Calculations on C₈H₆Br₂CdN₄ in #63 with r²SCAN+rVV10 yield a dNN(C–H) of 1.08 Å, a dNN(C–N) of 1.33 Å, a closest N–N contact distance of 1.33 Å, a closest C–C contact distance of 1.39 Å, a dNN(Cd–N) of 2.36 Å and a dNN(Cd–Br) of 2.73 Å. With r²SCAN, we obtain for TlCu₄S₃ in #123 a dNN(Cu–S) of 2.29 Å and a dNN(Tl–S) of 3.37 Å. Calculations on NiGeO3 in R-3 with r²SCAN+U yield a dNN(Ge–O) of 1.86 Å and a dNN(Ni–O) of 2.02 Å. Calculations on GdScO3 in P63/mmc with r²SCAN yield a dNN(Sc–O) of 2.05 Å and a dNN(Gd–O) of 2.32 Å. With r²SCAN, we obtain for skutterudite iridium triphosphide in #204 a closest P–P contact distance of 2.24 Å and a dNN(Ir–P) of 2.35 Å. With r²SCAN, we obtain for alpha-titanium monoxide in #12 a dNN(Ti–O) of 1.98 Å. Calculations on AgAl₄Se₇ in #31 with r²SCAN+rVV10 yield a dNN(Al–Se) of 2.37 Å and a dNN(Ag–Se) of 2.54 Å. With r²SCAN, we obtain for Y₄AlN₃ in #194 a dNN(Y–N) of 2.38 Å and a dNN(Y–Al) of 3.22 Å. Calculations on Cd₃SnBr₈ in #166 with r²SCAN+rVV10 yield a dNN(Cd–Br) of 2.79 Å and a dNN(Sn–Br) of 2.95 Å. With r²SCAN+rVV10, we obtain for GdYCBr₂ in #156 a dNN(Y–C) of 2.55 Å, a dNN(Gd–C) of 2.56 Å, a dNN(Y–Br) of 2.89 Å and a dNN(Gd–Br) of 2.92 Å. Calculations on ε-tricobalt nitride with r²SCAN yield a dNN(Co–N) of 1.87 Å. With r²SCAN, we obtain for PrCo₂P₂ in #139 a dNN(Co–P) of 2.21 Å and a dNN(Pr–P) of 3.11 Å.